Computed values

Within r²SCAN+rVV10, Cs2SnI2Br4 (space group P42/mnm) is found to have a formation energy of -1.3 eV atom⁻¹.
GaZr4Se8 (space group F-43m) was studied in PBE, where its formation energy equals -1.2 eV atom⁻¹.
BaZrTeO6 (space group P-6c2) was studied in r2SCAN, where its formation energy equals -2.5 eV atom⁻¹.
Hf$_9$Mo$_4$Si (space group #194) was studied in r2SCAN, where its formation energy equals -0.2 eV atom⁻¹.